First-principles data

Calculations on a V_O–2F complex near the o-HfO2(100)/a-SiO2 interface (located 0.3 Å inside the orthorhombic HfO2 layer from interface 1) with r2SCAN meta-GGA (remark: one site in one model; shallow levels aren't counted) yield a stable charge with the Fermi level at the VBM of orthorhombic HfO2 of 2 e and a stable charge with the Fermi level at the CBM of orthorhombic HfO2 of 0.00 e.